Calculated properties

Nb3V2Cr (Cmmm, #65) (+3.6% (001) biaxial strain, out-of-plane dimension fixed) was studied in DFT-r2SCAN, where its density of states within about 0.2 eV of the Fermi level equals 1.467 states/eV per atom, its energy relative to the unstrained cell equals 46.37 meV/atom and its mean in-plane stress, positive in tension equals 12.48 GPa.
Within DFT-r2SCAN, CsNa2LaBr6 (R3, #146) is found to have a density of 3.656 g/cm³, a mean distance to the nearest neighbour of 3.007 Å, a lattice constant a of 7.727 Å, a lattice constant c of 21.00 Å and a mean distance from the Br site to its 3 nearest neighbours of 2.983 Å.